Calculated properties

formula; system; theory; remark; In 1s XPS binding energy shift (initial-state approximation) referenced to the mean of all In sites in the defect-free film [eV]; In 1s binding energy shift in the initial-state approximation, relative to the same atom without the defect [eV]
a-In-Zn-O (cation ratio In:Zn = 2:1); "In atom (bonded to 6 O; 2.56 Å from the defect) at interstitial H (charge +1; as a hydroxyl; nearest metals Zn at 2.3 Å, In at 2.6 Å, In at 2.7 Å, In at 2.8 Å and In at 3.0 Å)"; r2SCAN; "not checked against measurements; a learned potential made the glass; without the cell's charged background, about 0.2 eV higher per unit of positive charge; with the core hole its sign may differ"; 0.05; 0.22
In-Ga-Zn oxide (amorphous, 2:1:3 metal atomic ratio); "In atom (bonded to 5 O; to 6 O without the defect; 3.55 Å from the defect) at interstitial H (charge -1; as a hydroxyl; nearest metals Zn at 2.5 Å, In at 2.7 Å, Zn at 2.7 Å, Zn at 2.8 Å and In at 3.1 Å)"; r2SCAN; "not checked against measurements; a learned potential made the glass; metals trap two of the electrons, and in HSE06 such forms are almost never as stable as charge +1; includes a lasting rearrangement of the glass; without the cell's charged background, about 0.2 eV higher per unit of positive charge; with the core hole its sign may differ"; 0.09; -0.08
In-Ga-Zn oxide (amorphous, 1:3:2 metal atomic ratio); "In atom (with a share of the trapped electrons; neighbours O at 2.20, 2.23, 2.25 and 2.27 Å; nearest metal Ga at 2.69 Å; 4.38 Å from the defect) at interstitial H (charge -1; as a hydroxyl; nearest metals Ga at 2.4 Å, Ga at 2.7 Å, Ga at 2.7 Å, Zn at 2.7 Å and Zn at 2.7 Å)"; r2SCAN; "not checked against measurements; a learned potential made the glass; metals trap two of the electrons, and in HSE06 such forms are almost never as stable as charge +1; includes a lasting rearrangement of the glass; without the cell's charged background, about 0.2 eV higher per unit of positive charge; with the core hole its sign may differ"; 0.45; 0.66
In-Ga-Zn oxide (amorphous, 2:1:2 metal atomic ratio); "In atom (bonded to 6 O; to 5 O without the defect; 2.65 Å from the defect) at interstitial H (charge -1; as a hydroxyl; nearest metals In at 2.7 Å, Zn at 2.7 Å, Zn at 2.7 Å, Ga at 2.9 Å and Zn at 3.0 Å)"; r2SCAN; "not checked against measurements; a learned potential made the glass; metals trap two of the electrons, and in HSE06 such forms are almost never as stable as charge +1; includes a lasting rearrangement of the glass; without the cell's charged background, about 0.2 eV higher per unit of positive charge; with the core hole its sign may differ"; -0.22; -0.38
In-Ga-Zn oxide (amorphous, 1:4:1 metal atomic ratio); "In atom (bonded to 5 O; 3.67 Å from the defect) at an O vacancy holding one H (charge +1; as H on metal; the missing O was bonded to 3 Ga; nearest metals Ga at 1.8 Å, Ga at 2.0 Å, Ga at 2.5 Å, Ga at 3.4 Å and In at 3.6 Å)"; r2SCAN; "not checked against measurements; a learned potential made the glass; without the cell's charged background, about 0.2 eV higher per unit of positive charge; with the core hole its sign may differ"; 0.10; 0.06
a-In-Ga-O (cation ratio In:Ga = 2:1); "In atom (bonded to 6 O; 3.82 Å from the defect) at interstitial H (charge +1; as a hydroxyl; nearest metals In at 2.5 Å, In at 2.7 Å, Ga at 2.7 Å, In at 2.7 Å and In at 2.9 Å)"; r2SCAN; "not checked against measurements; a learned potential made the glass; without the cell's charged background, about 0.2 eV higher per unit of positive charge; with the core hole its sign may differ"; -0.19; 0.02
a-In-Zn-O (cation ratio In:Zn = 1:2); "In atom (with a share of the trapped electrons; neighbours O at 2.15, 2.16, 2.21, 2.34 and 2.35 Å; nearest metal In at 2.86 Å; 2.86 Å from the defect) at interstitial H (charge -1; as a hydroxyl; nearest metals Zn at 2.2 Å, Zn at 2.2 Å, Zn at 2.6 Å, In at 2.7 Å and In at 2.9 Å)"; r2SCAN; "not checked against measurements; a learned potential made the glass; it may ionize in a larger cell; metals trap two of the electrons, and in HSE06 such forms are almost never as stable as charge +1; without the cell's charged background, about 0.2 eV higher per unit of positive charge; with the core hole its sign may differ"; 0.33; 0.19
amorphous In-Zn oxide (In:Zn = 1:1); "In atom (bonded to 6 O; 2.30 Å from the defect) at an O vacancy with one H 4.2 Å away (charge +1; as H on metal; the missing O was bonded to 3 In and 1 Zn; the metals nearest to the vacant site are In at 2.0 Å, In at 2.3 Å, In at 2.5 Å, Zn at 2.6 Å and Zn at 2.6 Å)"; r2SCAN; "not checked against measurements; a learned potential made the glass; without the cell's charged background, about 0.2 eV higher per unit of positive charge; with the core hole its sign may differ"; -0.13; -0.27